Computed values

compound  space group  system  functional  result
RbCdCl2Br  P4/mmm, tetragonal  +2% axial strain along [001] at fixed cross-section  HSE  average distance from each atom to its closest neighbor 2.880 Å; shortest Cd nearest-neighbour distance 2.622 Å; maximum first-shell bond length around cadmium 2.828 Å
HfZrTaS6  -  ultrathin sheet, in-plane εxx = εyy = +1.2%  r²SCAN  average distance from each atom to its closest neighbor 2.508 Å; separation of the outermost nuclei along the surface normal 2.931 Å; shortest Zr nearest-neighbour distance 2.558 Å; maximum first-shell bond length around zirconium 2.592 Å